Calculated properties

We ran CCSD(T)//ωB97X-D3(BJ) on the gas-phase dissociative ionization e⁻ + TeCl(NHtBu) → Te(NHtBu)⁺ + Cl + 2 e⁻ (remark: not checked against measurements; a ground state's spin is unsure) and found that its thermochemical threshold E_th(0 K) is 10.16 eV.
When the Al-F pair (Al_Y–F_O) in cubic yttrium(III) oxide (Ia-3, No. 206) (charge -1, C1 symmetry, atom: the defect's Al, with 3 O and 3 Y as neighbours) is calculated with r²SCAN (remark: the structure may be metastable in r2SCAN), the on-site force constant along the stiffest axis (all other atoms fixed) is 20.3 eV/Å², the on-site force constant along the intermediate principal axis (all other atoms fixed) is 19.0 eV/Å² and the smallest eigenvalue of the on-site force-constant matrix with all other atoms held fixed is 12.2 eV/Å².
When an O atom (neighbours In at 2.15 Å (which has 5 O), In at 2.15 Å (6 O), In at 2.15 Å (5 O)) in amorphous InGaO_x (In/Ga = 1/1) (defect-free, melt-quenched sample 6, broadened by 1 eV, energy scale aligned to the experimental peak of ZnO) is calculated with LAK with a full core hole on r2SCAN geometries (remark: not checked against measurements; a learned potential made the glass), the O K-edge σ_abs at peak 1 of 3 is 1.22 Mb, the O K-edge XAS peak cross-section (peak 2 of 3) is 0.78 Mb and the oxygen K-edge X-ray absorption cross section at peak 3 of 3 is 0.63 Mb.
We ran ωB97M-V/SMD//B3LYP-D4 on the third intermediate in the aqueous cleavage of the Si-N bond of SiF3-NHSiH3 (a cluster model of silicon nitride) by water (4 further explicit waters, in pure water, associative path; at this point: adduct) and found that its Wiberg index of the scissile Si–N bond to the leaving group is 0.43, its IAO atomic charge at the Si centre is 2.00 e, its IAO partial charge of the leaving nitrogen atom is -0.95 e and its Si-O WBO (newly formed bond) is 0.75.
When anatase TiO2:Zn,Sb (1 Zn and 2 Sb at Ti sites, 16-formula-unit cell) (lowest in energy of the arrangements tried, cell shape and volume relaxed, space group C2, parent anatase cell axes with a ≤ b) is calculated with r2SCAN+rVV10 (remark: this method missed its lab check), the soft-mode frequency ω_s in the a direction is 255 cm-1, the soft phonon frequency for polarization along b is 255 cm-1, the frequency of the soft mode polarized along c is 317 cm-1, the a-axis soft-mode contribution normalized to the a-axis ionic dielectric constant is 0.21, the soft-mode share of the b-axis lattice permittivity is 0.21 and the soft-mode dielectric strength normalised to the sum over all polar phonons (E ∥ c) is 0.13.
When the etch step (*Ge)GeF3 → *GeF + GeF2(g) (GeF2 leaving; once the site has reacted with 2 F2) on Si0.5Ge0.5(100)-(2×1), with one F on each dimer atom (1.22 nm² cell) is calculated with HSE06-D3(BJ)//r2SCAN+rVV10 (remark: r2SCAN+rVV10 missed its lab check on barriers; one random arrangement of the alloy; other bonds change too), the activation energy E_a is 1.31 eV, the reverse activation energy from an intermediate is 0.87 eV and the overall barrier including desorption (largest rise from any state to a later one) is 1.49 eV.
We ran ωB97M-V//ωB97X-D3(BJ) on the gas-phase dissociation Co(C2Me2)(CO)2(NO) → Co(CO)2(NO) + MeC≡CMe (C2Me2: 2-butyne) (remark: not checked against measurements; spin-contaminated) and found that its bond dissociation energy D_0 is 0.82 eV.
When the reaction of WBr5 with CH3CH2OH to form W(CH3CH2O)Br4 and HBr in the gas phase is calculated with transition-state theory with Eckart tunneling on ωB97M-V//ωB97X-D3(BJ) (remark: this method missed its lab check on rates; strong spin-orbit coupling is left out), the decadic logarithm of the reaction rate constant in cm³ per molecule per second at 100 °C in the high-pressure limit is -14.0, the decadic logarithm of the reaction rate constant in cm³ per molecule per second at 200 °C in the high-pressure limit is -14.3, the decadic logarithm of the reaction rate constant in cm³ per molecule per second at 300 °C in the high-pressure limit is -14.4 and the decadic logarithm of the reaction rate constant in cm³ per molecule per second at 400 °C in the high-pressure limit is -14.5.
When an O atom (bonded to 2 In and 1 Ga; 3.03 Å from the defect) at an O vacancy (charge 0; the missing O was bonded to 2 In and 1 Ga; nearest metals In at 1.6 Å, Ga at 1.8 Å, In at 2.7 Å, Ga at 3.0 Å and Ga at 3.3 Å) in amorphous InGaO_x (In/Ga = 1/2) is calculated with HSE06 on r2SCAN geometries (remark: such values missed their lab check; a learned potential made the glass), the electric quadrupole coupling constant C_Q of the O-17 nucleus is 5.96 MHz.
We ran harmonic transition-state theory on r2SCAN+rVV10//rev-vdW-DF2 on HI* → H* + I* on (CH3)3CN-precovered Mo(110) (2.9 (CH3)3CN/nm²) (lateral cell area: 1.75 nm²) (remark: the same calculation in rev-vdW-DF2 missed its lab check on clean surfaces' barriers; any barrier to entering the layer is left out; the saddle is mainly another motion than the bond's breaking) and found that its log10 of the reactive sticking coefficient at 300 °C, neglecting site blocking by the layer is 0.0.
We ran r2SCAN+rVV10 on r2SCAN geometries on Co_i in amorphous Ta2O5 (averaged over the lowest-energy site in each cell) (remark: not checked against measurements; a learned potential made the glass) and found that its transition level ε(3+/2+) measured from the VBM is 0.92 eV and its transition level ε(2+/+) measured from the VBM is 2.87 eV.
We ran r2SCAN ΔSCF on r2SCAN+rVV10 geometries on a Zn atom (bonded to 2 C, and to O of the surface) of intact adsorbed ZnEt2 on hydroxylated (111)-oriented MgO slab with 13.1 bridged OH groups per nm² (1.09 nm⁻² coverage) (remark: not checked against measurements) and found that its Zn 2p3/2 core-level binding-energy shift relative to Zn with 2 C neighbours in gaseous DEZ is -3.70 eV, its initial-state part of the Zn 2p3/2 shift (relative to Zn bonded to 2 C in gaseous ZnEt2) is -2.77 eV and its final-state (screening) part of the Zn 2p3/2 shift (relative to Zn bonded to 2 C in gaseous ZnEt2) is -0.93 eV.
We ran RPBE//rev-vdW-DF2 on Ti(CH3)Cl3 on Al-terminated Al3Ti(110) with 10.0 Cl atoms per nm² preadsorbed (lateral cell area: 1.4 nm²) (remark: the same calculation in rev-vdW-DF2 missed its lab check on clean surfaces; the surface itself rearranges; an adsorbed state may be short-lived; the layer has a lower arrangement that the search missed; may include a further rebuilding of the surface; the clean surface was searched harder than the layer; it binds differently on the clean surface) and found that its adsorption energy difference from the bare surface (positive if weaker) is 1.19 eV.
When a Cl atom (bonded to 2 Ga of the surface) of reacted Si2Cl6 (split into Cl4Si2 (on Ga and N) and 2 × Cl (on Ga)) on clean (10-10) surface of GaN (1.01 nm⁻² coverage) is calculated with r2SCAN on r2SCAN+rVV10 geometries (remark: other products may be lower), the net Bader charge of the chlorine atom in the ground state is -0.60 e, the q_Bader(Cl) with the core hole (hole charge included) is 0.02 e and the adsorbate Bader electron gain in the core-hole state (overstates charge transfer) is 0.28.
We ran optB88-vdW on rev-vdW-DF2 geometries on an ordered monolayer of the thiol C4H10S (R-SH → RS* + H*, R = butyl, H* on a surface anion) on bare (110) surface of RuO2 (remark: not checked against measurements; r2SCAN+rVV10's magnetism here may be an artefact; a small difference, which magnifies errors; at one density or more, without spin, though the layer may be magnetic) and found that its reaction energy per additional molecule as coverage goes from 2.55 to 3.40 nm⁻² (negative if favourable) is -1.6 eV and its reaction energy per additional molecule as coverage goes from 3.40 to 5.10 nm⁻² (negative if favourable) is -1.8 eV.
We ran PBEsol on HSE06 geometries on Sc on the Sn site (Sc_Sn) in cassiterite (stannic oxide) (charge state 0, total spin 1/2, point group approx. Cs) and found that its N↑ − N↓ summed over all O atoms is 1.04 electrons, its N↑ − N↓ summed over all Sc atoms is -0.01 electrons and its N↑ − N↓ summed over all Sn atoms is -0.03 electrons.
When SnS2 (P-3m1) (1T polytype, in tension along [2-1-10], other stresses relaxed) is calculated with r2SCAN+rVV10 (remark: past the first instability in r2SCAN+rVV10), the gap between the layers (at 17.5% tensile strain) is 2.786 Å, the gap between the layers (at 20% tensile strain) is 2.749 Å, the gap between the layers (at 22.5% tensile strain) is 2.709 Å, the gap between the layers (at 25% tensile strain) is 2.657 Å, the gap between the layers (at 27.5% tensile strain) is 2.612 Å and the gap between the layers (at 30% tensile strain) is 2.565 Å.
We ran binary-encounter-Bethe (BEB) theory on G0W0 levels//ωB97X-D3(BJ) on gaseous ZnEt(nPr) (name: ethyl(propyl)zinc) (remark: not checked against measurements) and found that its electron-impact ionization rate constant (Maxwellian EEDF, T_e = 2 eV) is 4.9e-16 m³/s, its electron-impact ionization rate constant (Maxwellian EEDF, T_e = 3 eV) is 3.8e-15 m³/s, its electron-impact ionization rate constant (Maxwellian EEDF, T_e = 5 eV) is 2.4e-14 m³/s and its electron-impact ionization rate constant (Maxwellian EEDF, T_e = 10 eV) is 1.3e-13 m³/s.
We ran HSE06 on the C-Cl pair (C_O–Cl_O) in alpha-aluminium oxide (R-3c, No. 167) (lowest-energy structure taken separately for each charge) (remark: not checked against measurements) and found that its V_rel (q = +1, E_F = VBM) is 16.2 Å3, its relaxation volume (charge state +1, electron reservoir at the CBM) is 24.4 Å3, its biaxial strain coefficient of the formation energy ((001) plane, tensile strain positive) in charge state +1, Fermi energy at the valence-band maximum is -372 meV/%, its minimum ∂E_form/∂ε over orientations, uniaxial tension along [100] with lateral relaxation, charge state +1, Fermi level at E_v is -145 meV/% and its maximum strain derivative of the defect formation energy over orientations, uniaxial tension along [100], charge state +1, Fermi level at the VBM is -106 meV/%.
We ran r2SCAN+rVV10 on the reaction O-AlMe(OiPr)* + N2O → O-Al(OMe)(OiPr)* + N2 (oxidant's insertion; following O-H* + AlMe2(OiPr) → O-AlMe(OiPr)* + CH4; the grafted Al is bonded to one O and one OH of the surface) on SiO2(101) (α-cristobalite, 4.9 single silanols/nm²) (lateral cell size 1.63 nm²) and found that its ZPVE correction to ΔE‡ referenced to the adsorbed reactants is -0.07 eV, its zero-point energy correction to the transition-state energy relative to the separated reactants is -0.05 eV, its ΔZPE of adsorption prior to reaction is 0.02 eV and its change in zero-point energy from isolated reactants to isolated products is 0.02 eV.
When TiCpCl3 adsorbed on Si/Ti-terminated Ti5Si3(0001) is calculated with detailed balance with unit sticking on rev-vdW-DF2 (remark: this method missed its lab check on binding energies; the program warned about an electronic state), the log10(k_des/s⁻¹) at 200 °C is -8.2, the log10(k_des/s⁻¹) at 300 °C is -3.6 and the log10(k_des/s⁻¹) at 400 °C is -0.4.
We ran optB88-vdW//rev-vdW-DF2 on the loss of one H atom from adsorbed IrH(CO)4 to the Ir(111) surface, leaving Ir(CO)4* and H*, at an oxygen precoverage of 7.8 atoms per nm² (lateral cell area: 1.03 nm²) (remark: the same calculation in rev-vdW-DF2 missed its lab check on clean surfaces' barriers; the layer rearranges into a higher form than its reference, and a lower one may exist) and found that its E_a,app (from the gas-phase reactant) is -0.96 eV.
We ran ωB97M-V//ωB97X-D3(BJ) on an intermediate of the gas-phase ligand exchange Ni(tmeda)Cl2 + AlI3 → Ni(tmeda)ClI + AlClI2 (triplet, with both the old and the new bonds; tmeda: tetramethylethylenediamine) (remark: not checked against measurements) and found that its H(298 K) − ΣH(free reactants, 298 K) is -139.5 kJ/mol.
We ran r2SCAN+rVV10//rev-vdW-DF2 on the reaction H2* + F* → HF* + H* on Ru/Si-terminated CsCl-type RuSi(110) precovered with 15.4 F per nm² (lateral cell area: 0.97 nm²) (remark: not checked against measurements; the surface itself rearranges; the layer rearranges into a lower form than its reference; an adsorbed state may be short-lived; the layer has a lower arrangement that the search missed; the search may have missed a lower arrangement of the layer; may include a further rebuilding of the surface; the layer is metastable) and found that its energy change of the surface reaction, each species adsorbed on its own is -0.52 eV.
We ran HSE06 on F on O's site next to Ti on Hf's site in HfO2 (Pca21) (charge 0, spin 1/2, on the O site with 3 Hf at a mean 2.10 Å, about C1 symmetry) (remark: the electron may be partly the host's own) and found that its N↑ − N↓ summed over all F atoms is 0.01 electrons, its N↑ − N↓ summed over all Hf atoms is 0.01 electrons, its N↑ − N↓ summed over all O atoms is 0.06 electrons and its N↑ − N↓ summed over all Ti atoms is 0.91 electrons.
When near-interface As_Ga in the pseudomorphic In0.5Ga0.5As/InP(001) heterostructure (depth 2.3 Å in In0.5Ga0.5As from interface 1, 4 As nearest neighbours) is calculated with HSE06 (remark: one site in one model; this method missed its lab check), the vertical trap level above E_V of In0.5Ga0.5As, charge state +2 → +1 is 0.35 eV, the structural relaxation energy after vertical charging, q = +2 to q = +1 is 0.18 eV, the vertical trap level above E_V of In0.5Ga0.5As, charge state +1 → +2 is 0.00 eV, the structural relaxation energy after vertical charging, q = +1 to q = +2 is 0.17 eV and the total mass-weighted displacement, +2/+1 is 2.2 amu^½ Å.
When Mn on Ga's site in zinc-blende GaP (F-43m) (in the growth that favours it most, with chemical potentials relative to the elements of -0.71 eV for Mn and -0.54 eV for Ga) is calculated with r2SCAN with HSE06 band edges (remark: not checked against measurements), the formation energy at the VBM for charge state 0 is 1.32 eV, the formation energy at the VBM for charge state -1 is 1.71 eV, the formation energy at the VBM for charge state -2 is 4.41 eV and the ΔH_f (E_F = E_VBM + E_g/2) is 0.58 eV.
When a Si vacancy near the interface of nitrided SiO2 on the polar faces of 4H-SiC (0.6 Å into the 4H-SiC from interface 1, the Si face, (0001), of 4H-SiC against nitrided SiO2, at a site bonded to 3 C + 1 N) is calculated with HSE06 (remark: one site in one model; this method missed its lab check), the ε(-2/-3) − E_VBM, 4H-SiC is 2.97 eV, the (-2/-3) level below E_C of 4H-SiC is 0.16 eV, the (-2/-3) charge transition level above the VBM of amorphous SiO2 is 5.53 eV and the trap level (-2/-3) below E_C of a-SiO2 is 1.94 eV.
When Tc on the Si site (Tc_Si) in β-silicon nitride (μ_tot(q = -5) = 2 μB, μ_tot(q = -6) = 1 μB) is calculated with HSE06 (remark: an unsure charge correction; such values missed their lab check), the relaxation energy in charge state -5, from the equilibrium geometry of charge state -6 is 0.75 eV, the Huang-Rhys parameter for charge state -5, from the relaxed geometry of charge state -6 is 12, the effective phonon energy ħΩ in charge state -5, along the -5/-6 configuration coordinate is 50 meV, the relaxation energy in charge state -6, from the equilibrium geometry of charge state -5 is 0.77 eV, the Huang-Rhys parameter for charge state -6, from the relaxed geometry of charge state -5 is 13 and the effective phonon energy ħΩ in charge state -6, along the -5/-6 configuration coordinate is 52 meV.
We ran r2SCAN+rVV10//rev-vdW-DF2 on the reaction Ni(acac)2(g) + 21/5 chd(g) → Ni(s) + 21/5 C6H6(g) + 3 C2H4(g) + 4 CO(g) + 26/5 H2(g) (acac: acetylacetonate, chd: 1,3-cyclohexadiene) (remark: this method missed its lab check, putting depositions too far uphill) and found that its electronic contribution to the reaction energy is 7.18 eV, its Gibbs reaction energy at 200 °C, all gases at 1 bar each is -1.84 eV, its Gibbs reaction energy at 300 °C, all gases at 1 bar each is -3.39 eV and its Gibbs reaction energy at 400 °C, all gases at 1 bar each is -4.95 eV.
When B migration by the interstitial mechanism in Ni2Si (Pnma) is calculated with r²SCAN (remark: not checked against measurements; reaching this path from the most stable site may cost more), the energy barrier to diffusion parallel to the (100) plane uncorrected for zero-point vibrations is 0.96 eV and the (100) in-plane migration barrier with zero-point correction is 0.93 eV.
We ran r2SCAN molecular dynamics on one impact of a neutral 35 eV Ar atom on freestanding 1L h-BN (normally incident, impact parameters 0.71 Å (B, at the top) and 0.73 Å (N, at the top), 0 K, depth zero at the highest host atom, positive inward, negative outward) (remark: one trajectory, not a mean) and found that its E_kin of the slab at 64.5 fs is 15.50 eV, its E_kin of the slab at 105 fs is 16.00 eV, its E_kin of the slab at 141.1 fs is 19.47 eV, its E_kin of the slab at 176 fs is 15.66 eV, its E_kin of the slab at 208 fs is 13.10 eV and its E_kin of the slab at 249.4 fs is 14.36 eV.